r2SCAN gives In (Pm-3m, no. 221) an electronic density of states near the Fermi level (within about 0.2 eV) of 0.523 states/eV per atom and an average v_F of 13.74 10⁵ m/s.
r2SCAN predicts that PtCuAl (Imm2, no. 44) has an electronic density of states near the Fermi level (within about 0.2 eV) of 0.280 states/eV per atom and an average v_F of 9.661 10⁵ m/s.
SCAN gives Zr2TiPtSi4 (Pm) (+2% biaxial strain in the (001) plane) an electronic density of states near the Fermi level (within about 0.2 eV) of 0.458 states/eV per atom.
AM05 gives MnFeNi2 (C2/m, no. 12) (+1% uniaxial strain along [100]) (remark: not the ground state) an electronic density of states near the Fermi level (within about 0.2 eV) of 1.545 states/eV per atom, an average v_F of 2.161 10⁵ m/s, a spin polarization ratio near the Fermi energy of 5.38 % and a largest local spin magnetic moment μ_spin of 2.165 μB.
rSCAN gives PtPdSe4 (P2/m, no. 10) an electronic density of states near the Fermi level (within about 0.2 eV) of 0.316 states/eV per atom.
PBE predicts that hcp Fe (P63/mmc, no. 194) (+2.25% biaxial strain in the (10-10) plane) (remark: doubtful) has an electronic density of states near the Fermi level (within about 0.2 eV) of 1.369 states/eV per atom, an average v_F of 3.418 10⁵ m/s, a strain energy of 18.39 meV/atom and an average in-plane normal stress (+ tensile, − compressive) of 12.55 GPa.
LDA predicts that A15 Mo3Ga (+1.5% uniaxial strain along [001]) has an electronic density of states near the Fermi level (within about 0.2 eV) of 0.453 states/eV per atom.
PBE predicts that WTi3Si4 (Pmm2, no. 25) (-4.5% uniaxial strain along [001], other dimensions held) has an electronic density of states near the Fermi level (within about 0.2 eV) of 0.470 states/eV per atom, a strain energy of 21.59 meV/atom and a stress along the uniaxial loading direction (positive for tension) of -10.18 GPa.
PBE gives Hf2ZrTi2N5 (R-3m) (-1.5% uniaxial strain along [0001]) an electronic density of states near the Fermi level (within about 0.2 eV) of 0.387 states/eV per atom, a strain energy of 2.686 meV/atom and a stress along the uniaxial loading direction (positive for tension) of -5.055 GPa.
PBE gives antiperovskite La3AlC an electronic density of states near the Fermi level (within about 0.2 eV) of 0.786 states/eV per atom.
PBE predicts that Cu3Au-type PdAu3 has an electronic density of states near the Fermi level (within about 0.2 eV) of 0.377 states/eV per atom.
PBEsol predicts that NiCoSi2 (P4/mmm, no. 123) has an electronic density of states near the Fermi level (within about 0.2 eV) of 0.521 states/eV per atom and an average v_F of 3.966 10⁵ m/s.